Calculated properties

We ran r2SCAN on Nb at an Hf site in a-Hf₄₁Si₁₁N₄₈ (mean value over the sites sampled) (remark: not checked against measurements; a learned potential made the glass; sites were chosen for an easy hop of the host's atom) and found that its binding energy of the solute–V_Hf pair at neighbouring sites (positive = bound) is -0.31 eV.